According to r2SCAN+rVV10, TlBaSnSbTe5 in Cmc21 has a volume per atom of 35.6 A^3/atom. At the r2SCAN+rVV10 level, CrBrCl in No. 31 shows a volume per atom of 24.2 A^3/atom.